First-principles data

1. adsorbate-free Si(001)-(2x1), band of the bend of SiH bonded to C and two Cl (2 modes per cell) at the reacting site after the step SiH2Cl2(g) → SiHCl2* + H* (at the two atoms of one dimer (bare Si and bare C)), 2.4 nm² cell: DFT-PBEsol (remark: not checked against measurements; the product may have lower forms; rough, from few k-points) absolute IR intensity A per cell (E ∥ surface, both directions summed) 250 km/mol